Simulation summary

* InGaZnO4 [P2/m], W on In's site next to a vacancy of Zn, Ga and Zn ordered in rows, charge +2, spin 1/2, on the In site with 6 O at a mean 2.19 Å, about C1 symmetry, nucleus: Zn with 4 O at 1.97 to 2.00 Å, 2.0 Å from the atom with the most spin: r2SCAN on HSE06 geometries (remark: not fully relaxed) ⁶⁷Zn electric quadrupole coupling e²qQ/h 10.3 MHz, ∫(ρ↑ − ρ↓) dV over the atom's Voronoi cell 0.004 electrons